formula; symmetry; theory; result
MgIr2Sn2; Pmmn; DFT (r2SCAN); "calculated density 11.42 g/cm³; mean nearest-neighbour distance 2.695 Å; a-axis length 4.317 Å; lattice parameter b 4.460 Å; lattice constant c 9.763 Å; smallest separation between any iridium atom and another atom 2.661 Å"
trigonal Pb4Zn4Se7Te; P3m1, no. 156; DFT (r2SCAN); "calculated density 6.064 g/cm³; mean nearest-neighbour distance 2.638 Å; a-axis length 4.117 Å; lattice constant c 33.04 Å; avg. NN distance at the Pb site (4 neighbors) 3.010 Å"
ZrGeO4; P-4m2; DFT (r2SCAN); "calculated density 5.910 g/cm³; mean nearest-neighbour distance 1.943 Å; a-axis length 3.432 Å; lattice constant c 5.437 Å; avg. NN distance at the Zr site (4 neighbors) 1.979 Å"
tetragonal Sr4ZnCdPb4O2S12; P-4, no. 81; hybrid DFT (HSE06); "calculated density 4.640 g/cm³; mean nearest-neighbour distance 2.397 Å; a-axis length 9.898 Å; lattice constant c 6.480 Å; mean distance between the Pb site and its first-shell neighbors 2.149 Å"